DFT results

Compound  Symmetry  Case  Theory  Result
hexagonal NbPt  P6_3/mmc  in the NbCu lattice  PBEsol  basal-plane resistivity scaling figure of merit (ρ_0λ) 8.330 10⁻¹⁶ Ω m²; ρ × λ parallel to the c axis 7.660 10⁻¹⁶ Ω m²
beta-Sn  I4_1/amd  +4.5% (001) biaxial strain, out-of-plane dimension fixed  PBEsol  basal-plane resistivity scaling figure of merit (ρ_0λ) 7.637 10⁻¹⁶ Ω m²; ρ × λ parallel to the c axis 9.418 10⁻¹⁶ Ω m²; E_strained − E_unstrained 39.30 meV atom⁻¹; mean biaxial stress (tension positive) 4.627 GPa
1T-LiTiS2  P-3m1  -  PBEsol  basal-plane resistivity scaling figure of merit (ρ_0λ) 10.45 10⁻¹⁶ Ω m²; ρ × λ parallel to the c axis 48.94 10⁻¹⁶ Ω m²
tetragonal Al  I4_1/amd  -  PW91  basal-plane resistivity scaling figure of merit (ρ_0λ) 5.158 10⁻¹⁶ Ω m²; ρ × λ parallel to the c axis 4.323 10⁻¹⁶ Ω m²
hexagonal NbC  P-6m2  -  r2SCAN  basal-plane resistivity scaling figure of merit (ρ_0λ) 6.633 10⁻¹⁶ Ω m²; ρ × λ parallel to the c axis 8.881 10⁻¹⁶ Ω m²
Cu  Fm-3m  +3% uniaxial strain along [111]  LDA (VWN)  basal-plane resistivity scaling figure of merit (ρ_0λ) 6.578 10⁻¹⁶ Ω m²; ρ × λ parallel to the c axis 6.654 10⁻¹⁶ Ω m²
tetragonal RuIr  P4/mmm  -  r2SCAN  basal-plane resistivity scaling figure of merit (ρ_0λ) 3.889 10⁻¹⁶ Ω m²; ρ × λ parallel to the c axis 4.049 10⁻¹⁶ Ω m²; polycrystalline Poisson's ratio ν (Hill average) 0.225; longitudinal sound velocity v_l (polycrystalline) 6.228 km/s; transverse sound velocity v_t of the polycrystalline aggregate 3.708 km/s; elastic Debye temperature θ_D 509.0 K
gamma TiAl  -  (001)-plane biaxial strain: -1.5%  optB88-vdW  basal-plane resistivity scaling figure of merit (ρ_0λ) 7.967 10⁻¹⁶ Ω m²; ρ × λ parallel to the c axis 10.19 10⁻¹⁶ Ω m²; mean biaxial stress (tension positive) -2.460 GPa
B2 YZn  -  +2% (001) biaxial strain, out-of-plane dimension fixed  PBEsol  basal-plane resistivity scaling figure of merit (ρ_0λ) 10.51 10⁻¹⁶ Ω m²; ρ × λ parallel to the c axis 10.64 10⁻¹⁶ Ω m²; E_strained − E_unstrained 7.767 meV atom⁻¹; mean biaxial stress (tension positive) 2.753 GPa
tetragonal Ag2CuIn  I-4m2  -  r2SCAN  basal-plane resistivity scaling figure of merit (ρ_0λ) 8.707 10⁻¹⁶ Ω m²; ρ × λ parallel to the c axis 8.507 10⁻¹⁶ Ω m²; polycrystalline Poisson's ratio ν (Hill average) 0.399
hexagonal InAu2Sb  P-6m2  -  PBEsol  basal-plane resistivity scaling figure of merit (ρ_0λ) 11.62 10⁻¹⁶ Ω m²; ρ × λ parallel to the c axis 15.15 10⁻¹⁶ Ω m²
ZnPt  P-6m2  -  PW91  basal-plane resistivity scaling figure of merit (ρ_0λ) 7.681 10⁻¹⁶ Ω m²; ρ × λ parallel to the c axis 7.214 10⁻¹⁶ Ω m²
tetragonal YC2  -  ε_[001] = -1%, uniaxial  r2SCAN  basal-plane resistivity scaling figure of merit (ρ_0λ) 12.50 10⁻¹⁶ Ω m²; ρ × λ parallel to the c axis 8.160 10⁻¹⁶ Ω m²; E_strained − E_unstrained 2.094 meV atom⁻¹; longitudinal stress in uniaxial tension (+) or compression (−) -5.022 GPa
Ti2In  I4/mmm  on the lattice of Ti2Cd  PBEsol  basal-plane resistivity scaling figure of merit (ρ_0λ) 7.363 10⁻¹⁶ Ω m²; ρ × λ parallel to the c axis 15.14 10⁻¹⁶ Ω m²
Cu2RhPt  I4/mmm  on the lattice of Ru2RhPt  PBEsol  basal-plane resistivity scaling figure of merit (ρ_0λ) 6.043 10⁻¹⁶ Ω m²; ρ × λ parallel to the c axis 7.855 10⁻¹⁶ Ω m²
tetragonal IrPtSi2  P4/mmm  in the IrPtAl2 lattice  PBEsol  basal-plane resistivity scaling figure of merit (ρ_0λ) 7.330 10⁻¹⁶ Ω m²; ρ × λ parallel to the c axis 5.517 10⁻¹⁶ Ω m²
alpha-Hf  -  -  PBEsol  basal-plane resistivity scaling figure of merit (ρ_0λ) 15.18 10⁻¹⁶ Ω m²; ρ × λ parallel to the c axis 11.27 10⁻¹⁶ Ω m²
Hf2TiC3  P-3m1  -  PBEsol  basal-plane resistivity scaling figure of merit (ρ_0λ) 26.39 10⁻¹⁶ Ω m²; ρ × λ parallel to the c axis 22.97 10⁻¹⁶ Ω m²; polycrystalline Poisson's ratio ν (Hill average) 0.206; longitudinal sound velocity v_l (polycrystalline) 6.826 km/s; transverse sound velocity v_t of the polycrystalline aggregate 4.152 km/s; elastic Debye temperature θ_D 605.7 K
EuGe2-type CaSi2  P-3m1  -  PBEsol  basal-plane resistivity scaling figure of merit (ρ_0λ) 26.02 10⁻¹⁶ Ω m²; ρ × λ parallel to the c axis 46.57 10⁻¹⁶ Ω m²; total energy with respect to the R-3m structure 6.52 meV atom⁻¹
tetragonal YAg2B2C  I4/mmm  -  r2SCAN  basal-plane resistivity scaling figure of merit (ρ_0λ) 14.70 10⁻¹⁶ Ω m²; ρ × λ parallel to the c axis 16.07 10⁻¹⁶ Ω m²; polycrystalline Poisson's ratio ν (Hill average) 0.330; longitudinal sound velocity v_l (polycrystalline) 5.539 km/s; transverse sound velocity v_t of the polycrystalline aggregate 2.789 km/s; elastic Debye temperature θ_D 388.8 K
B2 CoAl  Pm-3m  (001)-plane biaxial strain: -1.5%  PBEsol  basal-plane resistivity scaling figure of merit (ρ_0λ) 18.66 10⁻¹⁶ Ω m²; ρ × λ parallel to the c axis 11.66 10⁻¹⁶ Ω m²; E_strained − E_unstrained 5.497 meV atom⁻¹; mean biaxial stress (tension positive) -4.848 GPa
hexagonal PdTe  -  -  PBEsol  basal-plane resistivity scaling figure of merit (ρ_0λ) 11.71 10⁻¹⁶ Ω m²; ρ × λ parallel to the c axis 6.674 10⁻¹⁶ Ω m²
B11 ZrAg  -  P = 6 GPa  PBEsol  basal-plane resistivity scaling figure of merit (ρ_0λ) 11.21 10⁻¹⁶ Ω m²; ρ × λ parallel to the c axis 14.98 10⁻¹⁶ Ω m²
AlB2-type LuB2  -  -  PBEsol  basal-plane resistivity scaling figure of merit (ρ_0λ) 9.410 10⁻¹⁶ Ω m²; ρ × λ parallel to the c axis 11.44 10⁻¹⁶ Ω m²